Computed values

Task: estimate the DFT (r2SCAN) result for orthorhombic intermetallic Sc3Cu2Ga3 (space group #63).
Answer: field gradient Vzz (Cu) 2.87 ×10²¹ V/m², field gradient's asymmetry (Cu) 0.10, quadrupole coupling size (Cu) 15.2 MHz and highest NQR line (Cu) 7.63 MHz